Calculated properties

Cd₂Na₃SbO₆ (C2/m) by DFT (r2SCAN) => deintercalation potential of the least strongly bound Na atom 4.07 V, volume occupied by the most loosely bound sodium atom 0.2 Å^3, E_b of the most loosely bound Na atom 4.07 eV, net magnetic moment of the cell with one Na atom removed relative to the pristine cell 1 μ_B, initial Na extraction voltage 4.07 V